[HSE06 on r2SCAN geometries] amorphous GaZnO_x (Ga/Zn = 5/1), Zn atom (neighbours O at 1.89, 1.93 and 1.98 Å; H at 1.74 Å; nearest metal Ga at 2.93 Å; 1.74 Å from the defect) at an O vacancy holding one H (charge 0; as H on metal; the missing O was bonded to 2 Ga and 1 Zn; nearest metals Ga at 1.8 Å, Zn at 2.0 Å, Ga at 2.2 Å, Ga at 2.6 Å and Ga at 2.8 Å) (remark: not checked against measurements; a learned potential made the glass; it may ionize in a larger cell; the isotropic part lacks core polarization; this form is never the stable one in HSE06): A_iso(⁶⁷Zn) = 47.3 MHz, smallest-magnitude principal component of the zinc-67 hyperfine interaction = 43.7 MHz, intermediate-magnitude principal value of the ⁶⁷Zn hyperfine tensor = 44.0 MHz, largest-magnitude principal value of the ⁶⁷Zn hyperfine tensor = 54.1 MHz
[LAK on r2SCAN geometries] amorphous GaZnO_x (Ga/Zn = 1/5), Zn atom (neighbours O at 1.92, 1.97, 1.99 and 2.04 Å; nearest metal Ga at 2.87 Å; 5.03 Å from the defect) at an O vacancy holding one H (charge 0; as H on metal; the missing O was bonded to 1 Ga and 2 Zn; nearest metals Ga at 1.8 Å, Zn at 1.9 Å, Zn at 1.9 Å, Zn at 3.2 Å and Zn at 3.3 Å) (remark: not checked against measurements; a learned potential made the glass; it may ionize in a larger cell; the isotropic part lacks core polarization; this form is never the stable one in HSE06): A_iso(⁶⁷Zn) = 14.6 MHz, smallest-magnitude principal component of the zinc-67 hyperfine interaction = 13.8 MHz, intermediate-magnitude principal value of the ⁶⁷Zn hyperfine tensor = 14.0 MHz, largest-magnitude principal value of the ⁶⁷Zn hyperfine tensor = 15.9 MHz